The etch step Cl2(g) → Cl (on 1 O and 1 Zn) + Cl (on 2 Zn), with the surface's Zn-O formed, and Zn-O parted (Cl2 breaking its Cl-Cl bond) on clean (10-10) face of ZnO in the wurtzite structure (1.34 nm² slab model) was studied in r2SCAN+rVV10 (remark: charges from the smooth valence density), where its total Bader charge of the gas-derived atoms at the transition state equals -0.48 e and its net Bader charge on the atoms originating from the gas, with the products adsorbed equals -0.45 e. The etch step HF(g) → F (on 1 Cu) + H (on 1 O), with the surface's Cu-Cu, Cu-Cu and Cu-Cu formed, and Cu-Cu, Cu-Cu, Cu-Cu, Cu-Cu, Cu-Cu and Cu-Cu parted (HF splitting its H-F bond, starting over Cu and O) on clean Cu₂O(111) (1.24 nm² slab model) was studied in r2SCAN+rVV10 (remark: the starting surface has a lower form; the surface is metastable, as it has a lower form; charges from the smooth valence density), where its net Bader charge on the atoms originating from the gas, with the products adsorbed equals -0.03 e. Within r2SCAN+rVV10, the reaction In(CH3)3(g) → In(CH3)2* + CH3* (dissociative adsorption; In(CH3)2 goes to the P atom and CH3 to the In atom) at two bonded surface atoms (bare In and bare P) on clean (110) InP (lateral cell size 1.47 nm²) (remark: other bonds change too; charges from the smooth valence density) is found to have a total Bader charge of the atoms that came from the gas, at the transition state of -0.04 e.